## the reaction CO2* → CO* + O* on Si/Ti-terminated Ti5Si3(0001)
rev-vdW-DF2 results
remark: the program warned about an electronic state; the saddle is mainly another motion than the bond's breaking
carbon-oxygen distance in the activated complex (bond being broken): 1.42 Å
rigid-slab imaginary frequency at the first-order saddle point, given as a positive number: 75 1/cm
ZPVE correction to the forward barrier height: -0.06 eV

## CCO* → C2* + O* on Ir(100)
rev-vdW-DF2 results
carbon-oxygen distance in the activated complex (bond being broken): 1.86 Å
rigid-slab imaginary frequency at the first-order saddle point, given as a positive number: 482 1/cm
Q_ads^TS (Bader, net): -1.10 e
ZPVE correction to the forward barrier height: -0.09 eV

## COOH* → CO* + OH* on Rh(100)
rev-vdW-DF2 results
remark: the saddle is mainly another motion than the bond's breaking
carbon-oxygen distance in the activated complex (bond being broken): 1.47 Å
rigid-slab imaginary frequency at the first-order saddle point, given as a positive number: 48 1/cm
Q_ads^TS (Bader, net): -0.36 e
ZPVE correction to the forward barrier height: -0.03 eV

## HCO(ads) → CH(ads) + O(ads) on Al/Cu-terminated η2-CuAl(001) in the b < c < a axis setting
rev-vdW-DF2 results
carbon-oxygen distance in the activated complex (bond being broken): 2.27 Å
rigid-slab imaginary frequency at the first-order saddle point, given as a positive number: 220 1/cm
Q_ads^TS (Bader, net): -2.39 e
ZPVE correction to the forward barrier height: -0.06 eV